MgInIO6 (No. 163) by r2SCAN -> E_form -1.3 eV per atom